Crystal  Symmetry  measured  Theory  Remark  Enthalpy of formation [eV/atom]
tetragonal CsAgCl2  -  -  r2SCAN  -  -1.5
Co2 Ga1 Ge1  Fm-3m, No. 225  -  RPA@PBEsol  doubtful: it includes the strain energy of another functional's geometry  -0.1
Hf1 N4 V2 W1  Pmm2, No. 25  -  MS-B86bl  doubtful: it includes the strain energy of another functional's geometry  -0.9
Hf1 Sc2 Te4  Cmmm, No. 65  -  vdW-DF2  -  -1.0
Be1 Mg1 Te4 Zn2  P-42m, No. 111  -  PET-OMat-S (machine-learned potential)  -  -0.5
S2 Se1 Te2 Zn5  C2/m, No. 12  -  HSE06  -  -0.5
Bi1 Li1 Ru1 Ti1  F-43m, No. 216  -  PET-OMat-S+D3(BJ) (machine-learned potential)  -  -0.3
caesium iodate  R3m, No. 160  CsIO3 (cubic, Pm-3m): formation enthalpy -547 kJ/mol, or -1.13 eV/atom  r2SCAN  -  -1.1
Al2 Ga1 N4 Y1  Pmm2, No. 25  -  BLYP  doubtful: it includes the strain energy of another functional's geometry  -1.1
Al2 Ga1 O6 Pd3  C2/m, No. 12  -  MACE-MPA-0 (machine-learned potential)  -  -1.8
ScInSb2Se6  Pm  -  rVV10  -  -0.7
In1 Ru2 Ta1  Fm-3m, No. 225  -  r2SCAN+rVV10  -  -0.4
Co1 Ge2 Ni4 Pd1 Pt2 Si2  I4mm, No. 107  -  r2SCAN  -  -0.4
Te1 Ti3  Pm-3m, No. 221  -  optB88-vdW  doubtful: it includes the strain energy of another functional's geometry  -0.2
As1 Ga3 In1 P1 Sb2  Pm, No. 6  -  PET-OMAD-S (machine-learned potential)  -  -0.2
SrAuIn2Ge  I4mm  -  HSE06  -  -0.5